Computed values

Within rev-vdW-DF2, atomic chlorine incorporated interstitially just below the (111)-oriented Rh surface (1.8 Cl atoms/nm², most stable site 2.15 to 4.3 Å deep) (remark: metastable, as a structure with a displaced host atom lies over 1 eV lower) is found to have a maximal displacement magnitude among host atoms of 0.40 Å and an elastic strain energy stored in the host lattice of 2.72 eV.
Nb in place of one Ta atom 3.3 Å below the Si-terminated TaSi2(10-12) surface was studied in rev-vdW-DF2 (remark: this method missed its lab check on pure metals), where its E_sub (Nb replacing Ta, solid Nb and Ta as references) equals -0.22 eV and its energy of segregation from the corresponding site 4.2 Å deep to this site (negative if favorable) equals 0.01 eV.
the splitting of an adsorbed H2O2 molecule into 2 OH adspecies on Mo(110) was studied in r2SCAN+rVV10//rev-vdW-DF2 (remark: the same calculation in rev-vdW-DF2 missed its lab check; no saddle, as the path falls straight to the products; a reactant or product has no intact minimum), where its apparent activation energy along the proposed path, relative to the reactant in the gas phase equals -0.89 eV.
gaseous SeCl(OiPr) (name: chloro(isopropoxo)selenium) was studied in binary-encounter-Bethe (BEB) theory on Hartree-Fock orbitals with an ωB97M-V threshold (remark: this method missed its lab check), where its peak total electron-impact ionisation cross-section equals 15.9 Å².